compound & space group & case & functional & remark & result & expt. \\
\hline
SrIn$_2$Ag & P4/mmm & +3% uniaxial strain along [100] & DFT-PBE & doubtful & strain energy E$_s$ 3.347 meV per atom & - \\
SrAl$_2$ZrO$_6$ & R32 & - & DFT-PBE & doubtful & direction-averaged hole mass m$_h$ (harmonic mean) 1.931 mₑ & - \\
In2GaSb3 & P3m1 & +4.5% biaxial strain in the (10-10) plane & DFT-r2SCAN & - & DOS within ~0.2 eV of E$_F$ 0.030 states/eV per atom & - \\
RbAuSe & Cmcm & - & HSE06@PBE & - & calculated energy gap 2.6 eV & - \\
Hf$_3$V$_2$N$_5$ & Immm & - & DFT-PBEsol & doubtful & DOS spin polarization near E$_F$ 8.84 %; maximum atom-resolved spin moment 0.229 μ_B & - \\
Mn$_6$IrNiN$_2$ & P4/mmm & - & DFT-r2SCAN & - & formation enthalpy 0.1 eV atom⁻¹ & - \\
LaMnO$_3$ & Pm$\bar{3}$m & - & LAK & - & net magnetization 0.8 μB per atom & - \\
GaAlNAs & P$\bar{6}$m2 & - & PET-OMAD-S (machine-learned potential) & - & average volume per atom 17 Å³/atom & - \\
HfSi3O8 & P2 & -1.5% biaxial strain in the (001) plane & HSE06@PBE & - & calculated minimum direct band gap 6.874 eV & - \\
Rh$_2$O$_3$ & R$\bar{3}$c & -0.75% biaxial strain in the (10-10) plane & MACE-MPA-0+D3(BJ) (machine-learned potential) & - & average volume per atom 11 Å³/atom & - \\
GaAl5As6 & Pmm2 & +3% biaxial strain in the (001) plane & HSE06@PBE & - & calculated minimum direct band gap 1.708 eV & - \\
CrZrCN & R3m & on the lattice of CrTiCN & DFT-PBE & - & net magnetization 0.4 μB per atom & - \\
ordered Sn$_{0.5}$Ge$_{0.5}$O$_2$ & P2$_1$/c & +1.5% biaxial strain in the (100) plane & DFT-PBE & - & a 5.515 Å; length of lattice vector b 4.764 Å; length of lattice vector c 5.639 Å; volumetric mass density 6.226 g/cc; mean nearest-neighbor separation 1.939 Å; minimum distance from Ge to its nearest neighbors 1.881 Å & - \\
Rb$_6$AuCuO$_2$ & P$\bar{6}$m2 & - & MACE-MPA-0 (machine-learned potential) & - & average volume per atom 36 Å³/atom & - \\
Ga3TeSeS & - & sheet, +1.5% biaxial strain in its plane & DFT-r2SCAN & - & electron effective mass m* 0.20 mₑ & - \\
cubic perovskite AlBiO$_3$ & - & - & MACE-MPA-0 (machine-learned potential) & - & longitudinal wave velocity of the polycrystalline aggregate 6.234 km/s; transverse wave speed c$_T$ in a polycrystalline solid 3.472 km/s; Debye temperature (elastic) 517.1 K & - \\
alpha-Zr & P63/mmc & +3% biaxial strain in the (10-10) plane, other dimensions held & DFT (LDA) & - & calculated energy gap 0.0 eV & unstrained Zr (hexagonal, P63/mmc): band gap = 0 eV (a metal, no gap) \\
Pb$_2$ZrTiO$_6$ & P4mm & +1.2% biaxial strain in the (001) plane & r2SCAN+rVV10 & - & strain energy E$_s$ 2.376 meV per atom; average in-plane stress (tensile positive) 2.389 GPa & - \\
GeHf$_5$N$_8$ & Pm & - & PET-MAD-S 1.6 (machine-learned potential) & - & formation enthalpy -1.5 eV atom⁻¹ & - \\
Cd5ZnS3Se3 & P3m1 & - & DFT-PBEsol & - & Debye temperature (elastic) 210.6 K & - \\
BaZrCo2Zn8 & P-6m2 & spins ferromagnetic & DFT-PBE & - & a 5.213 Å; length of lattice vector c 8.550 Å; volumetric mass density 7.175 g/cc; mean nearest-neighbor separation 2.644 Å & - \\
LiBiO3 & R-3c & - & HSE06+D3(BJ) & - & calculated minimum direct band gap 1.779 eV & LiBiO3 (Pccn): optical gap = 1.63 eV (diffuse reflectance) \\
NiAg & R$\bar{3}$m & - & EAM (force field) & without LO-TO splitting & top zone-centre optical mode 225 cm^-1 & - \\
ordered Zr$_{0.25}$Ti$_{0.75}$Si$_2$ & Amm2 & +1.6% uniaxial strain along [010] & DFT (LDA) & - & DOS within ~0.4 eV of E$_F$ 0.314 states/eV per atom & - \\